DFT results

PBEsol on HSE06 geometries run on SiO2/4H-SiC (polar faces, model 4), regular C-C bond with added F (charge -1; 0.2 Å into the 4H-SiC from the interface at the Si face (0001) of 4H-SiC; nearest its centre are H at 0.7 Å, C at 0.9 Å and C at 1.7 Å) in a stack (remark: atoms' shifts narrowly missed their lab check; one small model of the interface; the passivant doesn't stay bonded at the defect) finished: initial-state C 1s XPS shift produced by the defect at a single atomic site 0.9 Å from its center = -0.56 eV, initial-state C 1s XPS shift produced by the defect at a single atomic site 1.7 Å from its center = -0.44 eV, initial-state C 1s XPS shift produced by the defect at a single atomic site 1.9 Å from its center = -0.25 eV, initial-state C 1s XPS shift produced by the defect at a single atomic site 2.4 Å from its center = -0.34 eV, initial-state Si 2p XPS shift produced by the defect at a single atomic site 2.5 Å from its center = -0.51 eV, initial-state O 1s XPS shift produced by the defect at a single atomic site 2.6 Å from its center = -0.64 eV